- AgHg₂GaSe₄ [I4̄2m, No. 121]: PET-OMat-S (machine-learned potential) elastic stiffness constant C44 22.34 GPa, νH 0.344, isotropic aggregate VP 3.161 km s⁻¹, transverse acoustic velocity vT in polycrystalline form 1.542 km s⁻¹, elastic Debye temperature θD 169.3 K
- CuZnBi [Cmcm, No. 63], ultrathin sheet, 1 monolayer: r²SCAN+D3(BJ) (remark: doubtful) work function φ 3.94 eV
- ScAgSnS₄ [Imma, No. 74], germanium-for-tin substitution, substituted fraction x = 1/4: hybrid DFT (HSE06) calculated E_LUMO − E_HOMO 0.770 eV
- SnTe₂ [Pa3̄, No. 205]: DFT (PBEsol) (remark: doubtful: the average over energy may be far from the value at the Fermi level itself, and can even change the other way) DOS within ~0.4 eV of EF 0.507 states/eV per atom